Computed values

We ran PET-OMat-S (machine-learned potential) on rhombohedral Zn<sub>6</sub>PbS<sub>6</sub>Se (space group R3m) and found that its E<sub>f</sub> is -0.71 eV/atom.

We ran PBEsol on BaFeSO (space group P21/m) (remark: doubtful: it relaxed to a cell whose proportions differ from the given one's by over 8%) and found that its net spin moment is 0.00 μB/atom.

We ran GW (G0W0 from r²SCAN) on MgCdO2 (space group R3m) and found that its calculated energy band gap is 2.23 eV.

We ran PET-OMAD-S (machine-learned potential) on hexagonal Zr<sub>3</sub>Ti<sub>3</sub>Sn<sub>2</sub>Si (space group P-62m) (remark: without LO-TO splitting) and found that its maximum zone-center phonon frequency (no LO-TO splitting) is 428 1/cm.